First-principles data

DFT-HSE06 run on orthorhombic MnRhNiAl (Pmmm) finished: theoretical band-gap energy = 0.00 eV
non-SCC DFTB+LJ (tight binding) run on 3R graphite (C), uniaxially strained by +0.5% along [112̄0] finished: theoretical band-gap energy = 0.00 eV; vs observed: unstrained C (diamond, Fd-3m): band gap 5.5 eV (bulk)
DFT-r2SCAN run on trigonal TaNb₂SiC₄ (P3m1), P3m1-type order, 30% pairs of dissimilar atoms finished: theoretical band-gap energy = 0.00 eV
r2SCANh run on monoclinic HfSn₂TiS₈ (C2/m), ε_biax = +3.6% in the (001) plane finished: theoretical band-gap energy = 0.69 eV
DFT-r2SCAN run on tetragonal Pt₅Ag (P4/mmm), ε_biax = +0.8% in the (100) plane finished: theoretical band-gap energy = 0.00 eV
DFT-PBEsol run on monoclinic Mg₃Al₂P₄ (C2/c), under 6 GPa finished: theoretical band-gap energy = 0.99 eV
B3PW91 run on monoclinic W₂Mo₂Se₃Te₅ (Cm) finished: theoretical band-gap energy = 1.68 eV
AM05 run on Ag3NO4 (P-43m) finished: theoretical band-gap energy = 0.00 eV
DFT-r2SCAN run on hexagonal Cu₂GaFeO₄ (P6̄m2), +2.25% shear deformation between [11̄00] and [0001] finished: theoretical band-gap energy = 0.51 eV; vs observed: CuGa0.5Fe0.5O2 (alloy, delafossite, R-3m): optical gap 3.4 eV (film, direct)
DFT-HSE06 run on monoclinic ZrO₂ (P2₁/c) finished: theoretical band-gap energy = 5.30 eV; vs observed: band gap 5.83 eV (monoclinic, direct)
AM05 run on VGaS2 (R-3m) finished: theoretical band-gap energy = 0.00 eV
AM05 run on BaZnSi (P63/mmc), +1.2% biaxial strain in the (10-10) plane finished: theoretical band-gap energy = 0.00 eV
DFT-PBEsol run on rhombohedral InGa₂BP₄ (R3m) finished: theoretical band-gap energy = 0.24 eV
DFT (LDA) run on GaAl5P6 (P31m) finished: theoretical band-gap energy = 1.59 eV
DFT-HSE06 run on tetragonal Au₂CuGa (P4/mmm), keeping the Pt₂CuGa lattice finished: theoretical band-gap energy = 0.00 eV
DFT-PBEsol run on orthorhombic ZnSnAsP (I2₁2₁2₁), uniaxially strained by +3.6% along [100] finished: theoretical band-gap energy = 0.18 eV
M05-2X run on orthorhombic Ba₂SnWS₆ (Pmn2₁) finished: theoretical band-gap energy = 2.79 eV
DFT-HSE06 run on CsAgGeF6 (P312) finished: theoretical band-gap energy = 5.12 eV
MS-B86bl run on orthorhombic RhCo₃ (Imm2) finished: theoretical band-gap energy = 0.00 eV
DFT-HSE06 run on γ-WO₃, +1.5% shear deformation between [010] and [001] finished: theoretical band-gap energy = 2.90 eV; vs observed: WO3 (P21/c): band gap 2.6 eV (n-type)
DFT-PBEsol run on tetragonal CaCrRh₂ (P4/mmm), under 9 GPa finished: theoretical band-gap energy = 0.00 eV
RS-DDH run on 4H-GeC finished: theoretical band-gap energy = 2.99 eV
DFT-PBEsol run on orthorhombic BaCa₅ZrO₈ (Immm) finished: theoretical band-gap energy = 3.33 eV
HSEsol run on trigonal TiPt₂S₃Se₃ (P3m1), ε_biax = +1.6% in the (0001) plane finished: theoretical band-gap energy = 0.71 eV
r2SCAN-L run on orthorhombic Hf₇AlC₂N₂ (Pmm2), ε_biax = +3% in the (001) plane finished: theoretical band-gap energy = 0.00 eV
DFT-HSE06 run on orthorhombic Ga₄AlAs₃Sb₂ (Imm2), ε_biax = -0.75% in the (100) plane finished: theoretical band-gap energy = 1.02 eV
HSE06+D3 run on tetragonal CSe₂ (P4₂/mnm), under 1 GPa finished: theoretical band-gap energy = 2.79 eV
DFT-HSE06 run on rhombohedral ScInGaTiO₆ (R3) (remark: doubtful) finished: theoretical band-gap energy = 1.65 eV
v2-sregTM run on tetragonal In₃Al₂B₂N₇ (I4mm), under 9 GPa finished: theoretical band-gap energy = 0.00 eV
DFT (LDA) run on trigonal Ag₂CrO₂ (P3̄m1), collinear up-up-down state finished: theoretical band-gap energy = 0.00 eV
DFT-HSE06 run on monoclinic SrPdIn₃Ga (Cm), ε = -1.5% along [010], all other strain components zero finished: theoretical band-gap energy = 0.00 eV
B3LYP run on tetragonal Li₂CdSiTe₄ (I4̄2m) finished: theoretical band-gap energy = 2.44 eV